DFT results

| crystal | symmetry | case | functional | remark | result |
|---|---|---|---|---|---|
| baddeleyite-type HfO2 | - | Sr-for-Hf substitution (Sr_{Hf}), net magnetization 2 μB (q = +2), 1 μB (q = +1), metastable geometry for q = +2 | DD-r²SCAN | from an extrapolated curve; such values missed their lab check | relaxation energy (charge +2, from the geometry of charge +1) 1.17 eV; Huang Rhys factor (charge +2, from the geometry of charge +1) 39 |
| 4H-SiC | No. 186 | Au-for-Si substitution (Au_{Si}), at the h site of Si, total magnetic moment 1 μ_B for q = -2 and 0 μ_B for q = -3 | DD-r²SCAN | such values missed their lab check | relaxation energy (charge -2, from the geometry of charge -3) 0.26 eV; Huang Rhys factor (charge -2, from the geometry of charge -3) 3.4; effective phonon energy (charge -2, along the -2/-3 configuration coordinate) 64 meV; relaxation energy (charge -3, from the geometry of charge -2) 0.26 eV; Huang Rhys factor (charge -3, from the geometry of charge -2) 3.4; effective phonon energy (charge -3, along the -2/-3 configuration coordinate) 66 meV |
| β-Si3N4 | No. 176 | Cd-for-Si substitution (Cd_{Si}), total spin moment of 1 μB in the +1 charge state and 2 μB in the 0 charge state | r2SCAN | the spin is unsure; a lower electronic state was found; one charge would lose its carrier to a band; from an extrapolated curve; such values missed their lab check | relaxation energy (charge +1, from the geometry of charge 0) 5.63 eV |
| diamond cubic Si | No. 227 | As-C pair (As_{Si}–C_{Si}), total spin moment of 0 μB in the +1 charge state and 1 μB in the 0 charge state | HSE06 | the pair isn't bound at some charges; such values missed their lab check | relaxation energy (charge +1, from the geometry of charge 0) 0.69 eV; Huang Rhys factor (charge +1, from the geometry of charge 0) 19; effective phonon energy (charge +1, along the +1/0 configuration coordinate) 36 meV; effective phonon energy (charge 0, along the +1/0 configuration coordinate) 20 meV |
| hexagonal GaN | - | As-for-Ga substitution (As_{Ga}), total spin moment of 0 μB in the +2 charge state and 1 μB in the +1 charge state | r2SCAN | one charge is never the lowest (negative U); such values missed their lab check | relaxation energy (charge +2, from the geometry of charge +1) 1.23 eV; Huang Rhys factor (charge +2, from the geometry of charge +1) 19; effective phonon energy (charge +2, along the +2/+1 configuration coordinate) 64 meV; effective phonon energy (charge +1, along the +2/+1 configuration coordinate) 42 meV; emission width at 0 K (hole capture at charge +1) 0.62 eV |
| low quartz (SiO2) | - | F-for-O substitution (F_{O}), net magnetization 1 μB (q = 0), 0 μB (q = -1), metastable geometry for q = -1 | HSE06 | one charge is never the lowest (negative U); such values missed their lab check | relaxation energy (charge 0, from the geometry of charge -1) 1.62 eV; Huang Rhys factor (charge 0, from the geometry of charge -1) 38; effective phonon energy (charge 0, along the 0/-1 configuration coordinate) 36 meV; relaxation energy (charge -1, from the geometry of charge 0) 1.62 eV; Huang Rhys factor (charge -1, from the geometry of charge 0) 35; effective phonon energy (charge -1, along the 0/-1 configuration coordinate) 40 meV |